According to r2SCAN+rVV10, polar orthorhombic (Pca21) Hf0.5Zr0.5O2 with Be on 3.12% of the cation sites and compensating vacancies on 1.56% of the O sites ((001) film at -2% biaxial strain, one quasi-random Zr16Hf15BeO63 cell, uniform polarization reversal through the tetragonal structure) has a volume per cation site (at the transition state) of 32.57 Å³ and a calculated band gap (at the transition state) of 4.53 eV.

According to r2SCAN+rVV10, AlN in the flat-layer P6_3/mmc-type hexagonal structure (planarity imposed), with Sr on 25% and Ti on 25% of cation sites (zero external stress, random alloy modelled by one Al₂₄Sr₁₂Ti₁₂N₄₈ SQS) has a volume per cation site of 25.14 Å³ and a c/a ratio of 1.278.

According to r2SCAN+rVV10, polar orthorhombic Hf₀.₅Zr₀.₅O₂ (space group 29) with cation-site Gd at 12.5% and compensating O vacancies on 3.12% of the O sublattice (coherent with the (111) plane of the polar phase at -2% biaxial strain, in its own most stable orientation, one SQS supercell (Hf₁₄Zr₁₄Gd₄O₆₂)) has a volume per cation site of 33.81 Å³ and a mean in-plane stress (positive if tensile) of -5.9 GPa.

At the r2SCAN+rVV10 level, AlN in the flat-layer P6_3/mmc-type hexagonal structure (planarity imposed), with Ca on 8.33% and Hf on 8.33% of cation sites (in-plane cell vectors of the wurtzite phase's (0001) plane scaled by +1% biaxial strain, one special quasi-random Al₄₀Ca₄Hf₄N₄₈ cell) shows a volume per cation site of 20.33 Å³, a c/a ratio of 1.387 and a mean in-plane stress (positive if tensile) of -21.5 GPa.